Calculated properties

hexagonal Fe2CoPt [P-6m2, no. 187] by DFT-PBEsol => net moment 1.82 μB per atom
Nb4Mn3Fe [Pmmm], -1.6% biaxial strain in the (010) plane by DFT-r2SCAN => net moment 0.15 μB per atom